Computed values

1. amorphous mixed oxide of indium, gallium and zinc in the atomic proportions 2:1:3, O atom (bonded to 1 Ga and 2 Zn at 1.81 to 1.98 Å), defect-free, melt-quenched sample 7: HSE06 on r²SCAN geometries (remark: such values missed their lab check; a learned potential made the glass) quadrupole coupling C_Q of ¹⁷O 3.38 MHz
2. amorphous mixed oxide of indium, gallium and zinc in the atomic proportions 5:1:3, O atom (bonded to 3 In and 1 Zn; to 4 In and 1 Zn without the defect; 3.33 Å from the defect) at an O vacancy holding two H (charge +2; as one H on metal and a hydroxyl; the missing O was bonded to 2 In and 2 Zn; nearest metals In at 1.9 Å, Zn at 2.1 Å, Zn at 2.2 Å, In at 2.6 Å and Zn at 3.7 Å): LAK on r²SCAN geometries (remark: such values missed their lab check; a learned potential made the glass) quadrupole coupling C_Q of ¹⁷O 2.84 MHz
3. amorphous Ga-Zn oxide (Ga:Zn = 5:1), O atom (bonded to 2 Ga and 1 Zn; 2.69 Å from the defect) at an O vacancy (charge 0; the missing O was bonded to 3 Ga; nearest metals Ga at 1.5 Å, Ga at 1.7 Å, Ga at 2.4 Å, Ga at 3.1 Å and Ga at 3.4 Å): HSE06 on r²SCAN geometries (remark: such values missed their lab check; a learned potential made the glass) quadrupole coupling C_Q of ¹⁷O 5.33 MHz
4. amorphous Ga-Zn oxide (Ga:Zn = 1:1), O atom (bonded to 3 Ga; 3.50 Å from the defect) at interstitial H (charge -1; as a hydroxyl; nearest metals Ga at 2.5 Å, Ga at 2.6 Å, Zn at 2.6 Å, Zn at 2.9 Å and Zn at 3.4 Å): LAK on r²SCAN geometries (remark: such values missed their lab check; a learned potential made the glass; metals trap two of the electrons; includes a lasting rearrangement of the glass) quadrupole coupling C_Q of ¹⁷O 5.81 MHz
5. amorphous In-Ga oxide (In:Ga = 1:5), O atom (bonded to 1 In and 2 Ga; 3.57 Å from the defect) at interstitial H (charge +1; as a hydroxyl; nearest metals Ga at 2.5 Å, Ga at 2.6 Å, In at 2.7 Å, Ga at 3.2 Å and Ga at 3.4 Å): r2SCAN meta-GGA (remark: such values missed their lab check; a learned potential made the glass; includes a lasting rearrangement of the glass) quadrupole coupling C_Q of ¹⁷O 3.53 MHz, field-gradient asymmetry η 0.47
6. a-InZnO (In:Zn = 2:1), O atom (bonded to 4 In; 3.66 Å from the defect) at an O vacancy (charge 0; the missing O was bonded to 3 In and 1 Zn; nearest metals In at 2.0 Å, In at 2.1 Å, In at 2.5 Å, Zn at 2.8 Å and In at 3.0 Å): HSE06 on r²SCAN geometries (remark: such values missed their lab check; a learned potential made the glass; it may ionize in a larger cell) quadrupole coupling C_Q of ¹⁷O 1.79 MHz
7. a-InZnO (In:Zn = 5:1), O atom (bonded to 4 In; 3.57 Å from the defect) at interstitial H (charge -1; as a hydroxyl; nearest metals Zn at 2.4 Å, In at 2.6 Å, In at 2.9 Å, In at 3.0 Å and In at 3.0 Å): LAK on r²SCAN geometries (remark: such values missed their lab check; a learned potential made the glass; the structure isn't a minimum in HSE06; it may ionize in a larger cell; metals trap two of the electrons, and in HSE06 such forms are almost never as stable as charge +1; includes a lasting rearrangement of the glass) quadrupole coupling C_Q of ¹⁷O -1.76 MHz
8. a-GaZnO (Ga:Zn = 1:2), O atom (bonded to 4 Zn at 1.96 to 2.03 Å), defect-free, melt-quenched sample 7: HSE06 on r²SCAN geometries (remark: such values missed their lab check; a learned potential made the glass) quadrupole coupling C_Q of ¹⁷O 5.36 MHz